Ba1 Bi1 S3 (P2_12_12_1) | r2SCAN shifted to the HSE06 gap with spin–orbit coupling | na(589 nm): 3.62 | b-axis refractive index at 589 nm: 3.01 | nc(589 nm): 3.67
monoclinic chromium(III) chloride | r2SCAN+U+rVV10 shifted to the HSE06 gap | refractive index at 589 nm normal to the ab plane: 1.99 | na(589 nm): 2.08 | b-axis refractive index at 589 nm: 2.08; vs expt.: refractive index = 2 (at 589 nm, only one index listed)
CuMg30NiO32 (P4/mmm) | r2SCAN+U shifted to the HSE06 gap | ordinary index no at 589 nm (E ⊥ c): 1.68 | nc(589 nm): 1.67
Rb3UPu3S8 (R-3m) | r2SCAN+rVV10 shifted to the HSE06 gap | ordinary index no at 589 nm (E ⊥ c): 2.61 | nc(589 nm): 2.06
tetragonal lead tellurite | r2SCAN shifted to the HSE06 gap | ordinary index no at 589 nm (E ⊥ c): 2.30 | nc(589 nm): 2.26; vs expt.: PbTeO3 (plumbotellurite, α, orthorhombic): refractive index = 2.23 (at 589 nm)
Sr2CrCl6 (P21/c) | r2SCAN+U+rVV10 shifted to the HSE06 gap | principal refractive index at 589 nm (5° from a): 1.76 | b-axis refractive index at 589 nm: 1.77 | refractive index (589 nm, nearly ⊥ ab plane): 1.78
K2PbO3 (Pnma) | r2SCAN shifted to the HSE06 gap | na(589 nm): 2.04 | b-axis refractive index at 589 nm: 1.93 | nc(589 nm): 1.95
C13H10Ag3As2NO5 (P-1) | r2SCAN+rVV10 shifted to the HSE06 gap | n at 589 nm along the indicatrix axis 34° from the crystallographic c axis: 1.84 | refractive index n at 26° from [010] (λ = 589 nm): 1.90 | principal refractive index at 589 nm (38° from a): 1.97
Ag2 Co1 S6 Ti2 (C2/m) | r2SCAN shifted to the HSE06 gap | n at 589 nm along the indicatrix axis 13° from the crystallographic c axis: 3.05 | refractive index n at 13° from [010] (λ = 589 nm): 3.35 | refractive index (589 nm, nearly ⊥ bc plane): 4.22
Br2 Cl6 Li3 Pa1 (C2/m) | r2SCAN+rVV10 shifted to the HSE06 gap | n at 589 nm along the indicatrix axis 31° from the crystallographic c axis: 1.90 | b-axis refractive index at 589 nm: 1.95 | principal refractive index at 589 nm (37° from a): 1.95
Li3TaO4 (lithium orthotantalate) (P2/c) | r2SCAN shifted to the HSE06 gap | n at 589 nm along the indicatrix axis 42° from the crystallographic c axis: 1.93 | principal refractive index at 589 nm (29° from a): 1.94 | b-axis refractive index at 589 nm: 1.95
Mg2 Si1 Te4 (I-42m) | r2SCAN+rVV10 shifted to the HSE06 gap | ordinary index no at 589 nm (E ⊥ c): 2.69 | nc(589 nm): 2.62